compound & symmetry & case & functional & remark & isotropic ²⁹Si hyperfine coupling a [MHz] & axial ²⁹Si hyperfine coupling b (A∥ = a + 2b) [MHz] \\
\hline
3C-SiC & F-43m & Zn on Si's site, 3C polytype, charge +1, spin 3/2, about Td symmetry, nucleus: Si with 4 C at 1.88 to 1.89 Å, 4.64 Å from the atom with the most spin, mean of 12 alike & HSE06 & the isotropic part lacks core polarization & 0.40 & -0.39 \\
c-Si & - & complex of Zn at a substitutional site and a Co interstitial, charge -1, spin 1, about C3v symmetry, nucleus: Si with 4 Si at 2.36 to 2.39 Å and 1 Co at 2.78 Å, 2.78 Å from the atom with the most spin, mean of 3 alike & PBEsol on HSE06 geometries & the isotropic part lacks core polarization & -10.7 & -0.94 \\